First-principles data

CaYPd4Al2 [P-6m2] / AM05 / density of states within about 0.4 eV of the Fermi energy: 0.511 states/eV per atom
HfTaFe4 [P-3m1], neutral Fe vacancy (site 3 of 3), 36-atom cell / r2SCAN / density of states within about 0.4 eV of the Fermi energy: 0.713 states/eV per atom / spin polarization near EF: 11.71 % / net spin magnetic moment per cell: 44.59 μB / highest spin moment of any atom: 2.652 μB
TiSnTaS6 [Cm] / rVV10 / density of states within about 0.4 eV of the Fermi energy: 0.334 states/eV per atom
monoclinic TaMoS₃Te [#10] / r2SCAN+rVV10 / density of states within about 0.4 eV of the Fermi energy: 0.451 states/eV per atom
tetragonal HfPd₉Bi₂ [#123], neutral Bi antisite on the Pd site (site 1 of 4), 24-atom host supercell / rMS-RPBEl / density of states within about 0.4 eV of the Fermi energy: 0.693 states/eV per atom
hexagonal Sc₃RuAl₃Sn₂ [#189], Hf-for-Sc substitution, 1 out of 9 / r2SCAN+SOC / density of states within about 0.4 eV of the Fermi energy: 0.281 states/eV per atom
orthorhombic In₅Al [#65], neutral Al monovacancy, 36-atom host supercell / r2SCAN / density of states within about 0.4 eV of the Fermi energy: 0.440 states/eV per atom
SrCu3O4 [P4/mmm], neutral Sr vacancy, 32-atom cell / r2SCAN / density of states within about 0.4 eV of the Fermi energy: 0.344 states/eV per atom / spin polarization near EF: 31.33 % / net spin magnetic moment per cell: 1.346 μB / highest spin moment of any atom: 0.304 μB
pyrite-type RuO₂ / PBEsol / density of states within about 0.4 eV of the Fermi energy: 0.534 states/eV per atom
orthorhombic CuZnAs [#36] / r2SCAN / density of states within about 0.4 eV of the Fermi energy: 0.072 states/eV per atom
TiTa2Nb3C3 [R3], neutral Ta vacancy (site 2 of 2), 36-atom cell / r2SCAN / density of states within about 0.4 eV of the Fermi energy: 0.553 states/eV per atom
hexagonal Mo₃VSe₈ [#187] / r2SCAN (remark: doubtful: the average over energy may be far from the value at the Fermi level itself, and can even change the other way) / density of states within about 0.4 eV of the Fermi energy: 0.116 states/eV per atom / spin polarization near EF: -18.62 %
tetragonal ZrNi₆Al [#123], Zn-for-Ni substitution (next to 4 Al and 8 Ni), 1 out of 24 / PBEsol / density of states within about 0.4 eV of the Fermi energy: 0.498 states/eV per atom
cubic IrRhZnGa [#216] / LDA (VWN) / density of states within about 0.4 eV of the Fermi energy: 0.291 states/eV per atom
tetragonal Sc₄BiTe₃ [#139], Mn-for-Bi substitution, 1 out of 4 / PBEsol / density of states within about 0.4 eV of the Fermi energy: 0.589 states/eV per atom
Rh2Pt [I4/mmm], neutral Pt-on-Rh antisite, 27-atom cell / PBEsol / density of states within about 0.4 eV of the Fermi energy: 1.511 states/eV per atom
trigonal HfNi₂As₂ [#164], neutral Hf antisite on the Ni site, 30-atom host supercell / AM05 / density of states within about 0.4 eV of the Fermi energy: 0.505 states/eV per atom
Sr3Zn2Sn2 [Immm], neutral Sn interstitial, 35-atom cell / PBEsol / density of states within about 0.4 eV of the Fermi energy: 0.481 states/eV per atom
LaAl3Ge2 [P63/mmc] / HISS / density of states within about 0.4 eV of the Fermi energy: 0.307 states/eV per atom
monoclinic ordered Hf₀.₅Ti₀.₅TaO₄ [#8] / r2SCAN+SOC / density of states within about 0.4 eV of the Fermi energy: 0.249 states/eV per atom
Pd2AuZn6 [P-62m] / WC / density of states within about 0.4 eV of the Fermi energy: 0.317 states/eV per atom
A15 Ta₃Au, In-for-Au substitution, 1 out of 8 / HSE06 / density of states within about 0.4 eV of the Fermi energy: 0.823 states/eV per atom
Ti5TaN6 [C2/m], neutral He interstitial, 36-atom cell / HSE06 / density of states within about 0.4 eV of the Fermi energy: 0.331 states/eV per atom
Sr2Pd4ZnP3 [P-4m2] / HSE06 / density of states within about 0.4 eV of the Fermi energy: 0.346 states/eV per atom